First-principles data

| Crystal | Space group | Method | Result |
|---|---|---|---|
| Th7Pb | Fm-3m | r²SCAN | zz component of the Pb electric-field-gradient tensor in its principal axis system 0.00 ×10²¹ V/m² |
| KPd₂Bi₂ | C2/m, no. 12 | r²SCAN+rVV10 | zz component of the K electric-field-gradient tensor in its principal axis system -1.61 ×10²¹ V/m²; EFG asymmetry parameter η at the K site 0.32; K quadrupolar coupling constant C_Q (absolute value) 2.35 MHz; frequency of the uppermost K NQR line 1.20 MHz; zz component of the Pd electric-field-gradient tensor in its principal axis system -4.80 ×10²¹ V/m²; EFG asymmetry parameter η at the Pd site 0.98 |
| La₄Rh₂Pd₅ | P2/m, no. 10 | r²SCAN | elastic modulus c44 16.3 GPa; elastic modulus c55 16.4 GPa; elastic modulus c66 18.1 GPa; elastic modulus c15 2.4 GPa; elastic modulus c25 -1.9 GPa; elastic modulus c35 0.1 GPa |
| HfTiNi₄Al₂ | P6̄m2, no. 187 | r²SCAN | Ti quadrupolar coupling constant C_Q (absolute value) 27.8 MHz; frequency of the uppermost Ti NQR line 5.97 MHz; zz component of the Al electric-field-gradient tensor in its principal axis system 4.17 ×10²¹ V/m²; EFG asymmetry parameter η at the Al site 0.00; Al quadrupolar coupling constant C_Q (absolute value) 14.8 MHz; frequency of the uppermost Al NQR line 4.43 MHz |
| Sr2Cu2HfS5 | C2/m | r²SCAN | Cu quadrupolar coupling constant C_Q (absolute value) 11.3 MHz; frequency of the uppermost Cu NQR line 5.74 MHz; zz component of the Hf electric-field-gradient tensor in its principal axis system -19.1 ×10²¹ V/m²; EFG asymmetry parameter η at the Hf site 0.41; Hf quadrupolar coupling constant C_Q (absolute value) 1558 MHz; frequency of the uppermost Hf NQR line 328 MHz |
| La₂Mn₃RhP₄ | P4̄m2, no. 115 | r²SCAN + spin-orbit coupling | magnetocrystalline anisotropy constant -0.91 MJ/m³; magnetocrystalline anisotropy energy -0.35 meV per magnetic atom; spin-only saturation magnetization μ₀M_s 0.24 T |
| Na2BeGeTe4 | I-4 | r²SCAN+rVV10 | mean energy of the filled tellurium 5p states measured from the valence band edge -2.00 eV |
| Cu₂HfSe₂S | C2/m, no. 12 | r²SCAN + spin-orbit coupling | spin-orbit-induced spin splitting in the valence band 0.00 meV; spin-splitting parameter α of the valence band 0.00 eV Å; conduction-band spin splitting 0.00 meV; conduction band spin splitting parameter α_c 0.00 eV Å |
| zeta-Cu₁₀Sn₃ | P6₃/m, no. 176 | r²SCAN | mean Bader basin volume V_Bader of Cu 12.5 Å3; mean Bader basin volume V_Bader of Sn 18.3 Å3 |
| β-CsBiS₂ | - | r²SCAN+rVV10 | m_e*[001] 0.30 m_0; electron effective mass along b 0.54 m_0; electron effective mass perpendicular to the bc plane 5.2 m_0 |
| YPSe | Pnma | r²SCAN | volume 22 Å^3/atom |
| Li5VCl8 | Cmmm | r²SCAN+U shifted to the HSE06 gap | energy at which direct absorption first reaches 1 per micrometre 3.90 eV; calculated absorption threshold measured from the band-gap energy 0.82 eV; energy at which direct absorption first reaches 10 per micrometre 4.04 eV; α at 589 nm (direct transitions only) 0.00 per μm; theoretical maximum power conversion efficiency of a 0.5 μm thick solar cell from direct absorption 0.1 % |
| LaLuO₃ | R3̄c, no. 167 | r²SCAN | zz component of the La electric-field-gradient tensor in its principal axis system 24.4 ×10²¹ V/m²; EFG asymmetry parameter η at the La site 0.00; La quadrupolar coupling constant C_Q (absolute value) 121 MHz; frequency of the uppermost La NQR line 26.0 MHz; zz component of the Lu electric-field-gradient tensor in its principal axis system 10.4 ×10²¹ V/m²; EFG asymmetry parameter η at the Lu site 0.00 |
| ThNI | P4/nmm | r²SCAN+rVV10 | N quadrupolar coupling constant C_Q (absolute value) 0.353 MHz; frequency of the uppermost N NQR line 0.265 MHz; zz component of the I electric-field-gradient tensor in its principal axis system -4.91 ×10²¹ V/m²; EFG asymmetry parameter η at the I site 0.00; I quadrupolar coupling constant C_Q (absolute value) 81.6 MHz; frequency of the uppermost I NQR line 24.5 MHz |
| Rb₂MgPo₂ | Ibam, no. 72 | r²SCAN shifted to the HSE06 gap + spin-orbit coupling | refractive index in the long-wavelength limit 2.25; high-frequency dielectric constant 5.08; 589 nm refractive index 2.53; optical anisotropy Δn in the long-wavelength limit 0.070; 589 nm birefringence 0.089; energy at which direct absorption first reaches 1 per micrometre 1.80 eV |
| LaFe6Si6 | P6/mmm | r²SCAN | reflectance at a wavelength of 450 nm 45 %; reflectance at a wavelength of 550 nm 50 %; reflectance at a wavelength of 633 nm 47 %; reflectance at a wavelength of 650 nm 47 % |
| C₉H₁₆O₃ | P2₁, no. 4 | r²SCAN+rVV10 | closest H–O contact distance 0.98 Å; closest C–H contact distance 1.09 Å; closest C–O contact distance 1.22 Å |
| AcSbOS₂ | P4/nmm, no. 129 | r²SCAN+rVV10 shifted to the HSE06 gap | refractive index in the long-wavelength limit 4.19; high-frequency dielectric constant 17.6; optical anisotropy Δn in the long-wavelength limit 2.067; 589 nm birefringence 0.713; energy at which direct absorption first reaches 1 per micrometre 0.67 eV; calculated absorption threshold measured from the band-gap energy 0.00 eV |
| CrCoPt₂ | I4/mmm, no. 139 | r²SCAN | density of states at the Fermi energy 0.87 per eV per atom |
| Yb3Pd4Ge4 | Immm | r²SCAN | product of resistivity and electron mean free path along the least favourable axis 32.0 ×10⁻¹⁶ Ω m²; spin polarisation of the current 41 % |
| MnCrS₄ | C2/m, no. 12 | r²SCAN+rVV10 | manganese 3d density of states at the Fermi energy per eV per manganese atom 0.067; chromium 3d density of states at the Fermi energy per eV per chromium atom 0.55; sulfur 3p density of states at the Fermi energy per eV per sulfur atom 0.37 |
| C12H13N5O2S | P-1 | r²SCAN+rVV10 shifted to the HSE06 gap | refractive index in the long-wavelength limit 1.80; high-frequency dielectric constant 3.23; 589 nm refractive index 1.85; optical anisotropy Δn in the long-wavelength limit 0.457; 589 nm birefringence 0.530; Abbe's number 18 |
| Ca₄Zn₃Si | Pmm2, no. 25 | r²SCAN | volume 26 Å^3/atom |
| K₂MoBr₄Cl₂ | C2/m, no. 12 | r²SCAN+U+rVV10 | hole mass 10° off the bc-plane normal 1.7 m_0; effective hole mass along a direction tilted 10° from the c axis 3.9 m_0; b-axis hole effective mass 4.0 m_0 |